Calculated properties

Task: estimate the rev-vdW-DF2 result for NHN(ads) → N2(ads) + H(ads) on the Ru(10-11) surface.
Answer: r(N···H) of the scissile bond in the transition structure 1.44 Å, transition-state imaginary-mode wavenumber with immobile slab atoms, sign dropped 1157 cm⁻¹, net Bader charge on the adsorbate in the activated complex -0.84 e and ΔZPE‡ (forward) -0.18 eV

Task: estimate the PBEsol at r2SCAN's lattice result for N at the O position complexed with Al at the Zn position in wurtzite ZnO (No. 186) (charge 0, Cs symmetry, local vibrational mode: the highest of 9, shared by the defect's Al and N) (remark: its lab check passed, but had no case like this).
Answer: harmonic wavenumber ν̃ 776 cm⁻¹

Task: estimate the r2SCAN result for Sc,Nb-codoped polar orthorhombic ZrO2 (Pca2₁) with 12.5% Sc and 12.5% Nb on the cation sites (stress-free, one Zr24Sc4Nb4O64 SQS, homogeneous ferroelectric reversal, oxygen shifting across the cation planes via the Pbcm phase) (remark: the same calculation in r2SCAN+rVV10 missed its lab check; real films switch at far lower fields).
Answer: intrinsic coercive field from the maximum slope of the switching path, forward 14.9 MV/cm and intrinsic coercive field from the maximum slope of the switching path, backward 14.3 MV/cm

Task: estimate the PBEsol result for rutile-structured TiO2 ((111) film at -2% biaxial strain, space group Cm, the ideal rutile cell's axes a ≤ b, single domain at 0 K and fixed strain) (remark: the same calculation in r2SCAN+rVV10 missed its lab check; functionals disagree on whether it's polar; the cell is polar, so this may be a frozen ferroelectric's response; its symmetry isn't settled; undoped rutile TiO2 comes out much too soft).
Answer: orientationally averaged static dielectric constant 333, out-of-plane ε(0) 650, static dielectric constant along a 289, static dielectric tensor component εbb 289 and total (ionic + electronic) dielectric constant in the c direction 423

Q: What does transition-state theory on rev-vdW-DF2//r2SCAN+rVV10 give for the reaction O-H* + HfCl4 → O-HfCl3* + HCl at a full inhibitor layer of iodoethane (bound by EtI → C2H5* + I*; 1.7 per nm²), less one molecule per cell, on a-HfO2 slab with 6.7 surface OH per nm² (1.19 nm² periodic slab, gas held at 10 Pa) (remark: not checked against measurements; one patch of a glass that a learned potential made; with estimated vibrations)?
A: The Arrhenius Ea of the reaction from the adsorbed state at 250 °C is 1.38 eV, the log10 of the forward rate constant from the adsorbed state (s⁻¹) at 250 °C is -0.2, the log10 of the rate constant of the reverse reaction in s⁻¹ at 250 °C is 5.7, the Arrhenius activation energy of the gaseous product's desorption step, 250 °C is 0.46 eV, the log10[k_des(product) (s⁻¹)] at 250 °C is 9.8 and the log10 of the reaction probability per surface collision at 250 °C is 0.0.

Q: What does r2SCAN with semicore states give for an O atom (bonded to 3 In and 1 Zn at 1.99 to 2.38 Å) in amorphous InGaZnO4 (defect-free, quenched sample 6) (remark: such values missed their lab check; a learned potential made the glass)?
A: The electric quadrupole coupling constant C_Q of the O-17 nucleus is -2.97 MHz.

Task: estimate the r2SCAN-D4//ωB97X-D3(BJ) result for the gas-phase ion-pair formation e⁻ + RhMeF2 → RhF2⁻ + CH3⁺ + e⁻ (remark: not checked against measurements).
Answer: minimum energy thermochemically required for the reaction at 0 K 9.68 eV

Q: What does rev-vdW-DF2 on r2SCAN+rVV10 geometries give for one lithium atom on an unsupported 1H-phase WSe2 monolayer with one selenium vacancy on the upper side (remark: the same calculation in r2SCAN+rVV10 missed its lab check; the path crosses beside the opening)?
A: The transition-state energy for penetration relative to the free atom is 1.58 eV and the saddle-point energy for permeation through the sheet, relative to an adatom on the pristine sheet is 2.61 eV.

Q: What does detailed balance with unit sticking on rev-vdW-DF2 give for Al(C2H5)2F on Al/Rh-terminated RhAl(110) (remark: this method missed its lab check on binding energies)?
A: The log10(k_des/s⁻¹) at 200 °C is -0.5, the log10(k_des/s⁻¹) at 300 °C is 2.9 and the log10(k_des/s⁻¹) at 400 °C is 5.2.

Q: What does r2SCAN ΔSCF give for Ag at the Al position in wurtzite AlN (No. 186) (charge -2, atom: Al with 4 N at 1.80 to 1.91 Å, 3.1 Å from the defect) (remark: such values missed their lab check, which had only other elements)?
A: The Al 2p core-level shift relative to the perfect crystal is -1.20 eV, the Al 2p BE shift due to initial-state effects, relative to the perfect lattice is -1.18 eV and the screening contribution to the Al 2p binding-energy shift with respect to the pristine crystal is -0.02 eV.

Task: estimate the rev-vdW-DF2//r2SCAN+rVV10 result for the reaction Ni* + NH3(g) → Ni(NH3)* at the added Ni atom (originally bonded to 4 Cl) on NiCl2(10-14) carrying one additional NiCl2 formula unit (1.44 nm² slab cell) (remark: not checked against measurements).
Answer: ΔE of ligand uptake -1.59 eV

Q: What does LAK on r2SCAN geometries give for a Ga atom (neighbours O at 1.89, 1.90, 1.94 and 2.08 Å; H at 1.64 Å; nearest metal Zn at 2.76 Å; 1.64 Å from the defect) at interstitial H (charge -1; as H on metal; nearest metals Ga at 1.6 Å, Zn at 1.9 Å, Ga at 2.5 Å, Zn at 3.2 Å and Zn at 3.5 Å) in amorphous In-Ga-Zn-O (In:Ga:Zn = 1:3:6) (remark: such values missed their lab check; a learned potential made the glass; usually not the lowest form at this charge)?
A: The ⁷¹Ga NMR quadrupolar coupling parameter C_Q is 23.5 MHz and the quadrupole asymmetry parameter η is 0.65.

Q: What does PBEsol give for Pca2₁ HfO2 with 6.25% Co on cation sites, compensated by vacancies on 3.12% of O sites (stress-free boundary conditions, one quasirandom Hf30Co2O62 simulation cell, whole-cell polarization switching that swaps polar and spacer layers) (remark: the same calculation in r2SCAN+rVV10 missed its lab check; real films switch at far lower fields)?
A: The intrinsic coercive field from the maximum slope of the switching path, forward is 12.9 MV/cm and the intrinsic coercive field from the maximum slope of the switching path, backward is 8.4 MV/cm.

Task: estimate the r2SCAN+rVV10 result for the reaction [C11H19O2]* + MoO2Cl2 → Cl* + [C11H19O2]MoO2Cl* at a full inhibitor layer of 2,2,6,6-tetramethyl-3,5-heptanedione (enol) (bound by Hthd + OH* → C11H19O2* + H2O; 1.8 per nm²), less one molecule per cell, on a-Al2O3 slab with 7.2 surface OH per nm² (in-plane cell area 1.11 nm²) (remark: one patch of a glass that a learned potential made; the slab has a lower form).
Answer: d(Mo–O) of the reacting pair at the TS 3.48 Å, d(Cl–Al) of the reacting pair at the TS 3.48 Å and d(Mo–Cl) of the reacting pair at the TS 2.25 Å

Q: What does PBE0-D3(BJ)//ωB97X-D3(BJ) give for the gas-phase dissociation InMe2(NEtMe) → InMe(NEtMe) + CH3 (remark: not checked against measurements)?
A: The ΔE_diss(0 K) is 2.61 eV.

Task: estimate the r2SCAN-D4//ωB97X-D3(BJ) result for gaseous Ga(SiH3) (name: (silyl)gallium) (remark: not checked against measurements).
Answer: IP_vert 7.63 eV, IE_ad 7.34 eV, EA (vertical) 0.72 eV, adiabatic EA 0.81 eV and negative-ion vertical detachment energy 0.84 eV